First-principles data

PBE gives Ga2ScAl3B2N8 (Cm) an average electron effective mass of 0.76 mₑ. SCAN gives Hf2SiGeO8 (Immm) an average electron effective mass of 0.41 mₑ. PBE+D3(BJ) gives a sheet of ZrGeTe4 (Cmc21) (2 layers) an average electron effective mass of 0.35 mₑ. PBE gives β-quartz GeO2 an average electron effective mass of 0.37 mₑ. PBE+rVV10L predicts that a sheet of WSSe (R3m) (1 layer) (remark: doubtful) has an average electron effective mass of 0.69 mₑ. PBE+D3 gives InGa3Al2As6 (Pm) an average electron effective mass of 0.05 mₑ. PBE+D2 predicts that InAlS3 (R32) has an average electron effective mass of 0.14 mₑ. LDA gives a sheet of Pd3P2S8 (P-3m1) (2 layers) an average electron effective mass of 2.09 mₑ. PBE gives SrCaScVO6 (I-4) (remark: doubtful) an average electron effective mass of 1.11 mₑ. PBEsol predicts that InAlO3 (C2/m) has an average electron effective mass of 0.29 mₑ. PBEsol+D3(BJ) gives a sheet of InGaSe2 (P-3m1) (4 layers) an average electron effective mass of 0.13 mₑ. rev-vdW-DF2 gives a sheet of P-AuBr (1 layer) an average electron effective mass of 1.43 mₑ.